Calculated properties

diamond (C), substitutional tellurium atom, net charge: +1, unpaired electrons: 1; DFT-PBEsol (remark: from a small supercell, whose images affect the defect strongly); Te-C bond length (2 nearest C atoms): 1.89 Å; spring constant along the Te–C axis for each of the 2 nearest C atoms: 28.8 eV/Å²; Te–C distance (3rd nearest C atom): 1.91 Å; k_stretch(Te–C) for the 3rd nearest C: 23.1 eV/Å²; 4th shortest Te–C interatomic distance: 1.92 Å; Te–C stretching force constant for the 4th nearest C atom: 27.8 eV/Å²